Simulation summary

Pt₃Tm [Pm3̄m] by r2SCAN → volume-specific absorption cross-section σ_abs/V of a small sphere in H₂O (400–700 nm) 7.5 μm²/μm³, volume-specific absorption cross-section σ_abs/V of a small sphere in H₂O (700–1350 nm) 5.9 μm²/μm³
HfMoIr6 [P4/mmm] by r2SCAN → modulus of elasticity in shear 214 GPa, elastic modulus (E) 527 GPa, Poisson's ratio (μ) 0.23, crystallographic density Dx 19.9 g/cm³, bulk modulus 329 GPa, elastic anisotropy (universal index) 0.26
ZnRh2Te4 [Fd-3m] by r2SCAN+rVV10 → tellurium 5p occupation number per atom 4.3, tellurium 5p band centre (filled states only, valence band top at zero) -3.49 eV
IrSr₃ [Cmcm] by r2SCAN+rVV10 → R(450 nm) 43 %, R(550 nm) 49 %, R(633 nm) 50 %, R(650 nm) 51 %
NpCaRa₂O₆ [C2/m] by r2SCAN+U → formation energy per atom -3.24 eV/atom
Mg2Ni3Ga2 [R-3m] by r2SCAN → spectral extent of optical hyperbolicity 0.00 eV, average interband ε₂ between 800 and 2500 nm 34
KThSb2Se6 [P21/c] by r2SCAN+rVV10 → formation energy per atom -1.06 eV/atom
ordered W₀.₅Mo₀.₅ [P4/nmm] by r2SCAN → Bader partial charge averaged over W sites -0.11 e, Bader partial charge averaged over Mo sites 0.11 e